When a free-standing (211) slab of antipolar orthorhombic (Pbca) HfO$_{2}$ with 5 cation layers (indexed to lattice parameters 10.0, 5.2 and 5.0 Å, clean slab with relaxed in-plane lattice vectors, areas of the bulk-truncated slab) is calculated with LDA on r2SCAN+rVV10 geometries (remark: not checked against measurements), the surface energy (mean of both faces) is 1.45 J/m2, the energy relative to the bulk monoclinic (P21/c) phase is 432.4 meV per cation, the energy of the crystal that it was cut from relative to the bulk monoclinic (P21/c) phase is 28.9 meV per cation and the magnitude of the difference between its faces' vacuum levels is 0.00 eV.